optB88-vdW//rev-vdW-DF2 run on conversion of Al(CH3)* + H* to Al* + CH4* over the ruthenium (0001) surface (remark: this method puts whole depositions too far uphill) finished: reaction energy relative to isolated adsorbed species, without coadsorbate interactions = 0.64 eV
RPBE//rev-vdW-DF2 run on reaction Ir(C2H5)(CO)3* + H* → Ir(CO)3* + C2H6* on the Ir(111) surface (remark: this method puts whole depositions too far uphill; a ligand is bound by another atom than usual) finished: reaction energy relative to isolated adsorbed species, without coadsorbate interactions = -0.54 eV
r2SCAN+rVV10//rev-vdW-DF2 run on reaction Al(CH3)2(Cp)* → Al(CH3)2* + (Cp)* on Al/Sc-terminated Al3Sc(111) (remark: this method puts whole depositions too far uphill) finished: reaction energy relative to isolated adsorbed species, without coadsorbate interactions = -1.04 eV
r2SCAN+rVV10 run on amorphous Si3N4 with 4.3 NH2 and 4.3 NH per 100 Å² of surface, reaction N-H* + Ru(cymene)(chd) → N-Ru(chd)(cymene·H)* (Ru(cymene)(chd) = (1,3-cyclohexadiene)(p-cymene)ruthenium), 1.16 nm² surface unit cell (remark: not checked against measurements; its edge-sharing tetrahedra may be unusually reactive; one patch of a glass that a learned potential made; the slab has a lower form) finished: reaction energy to the adsorbed products, relative to the separated reactants = 0.37 eV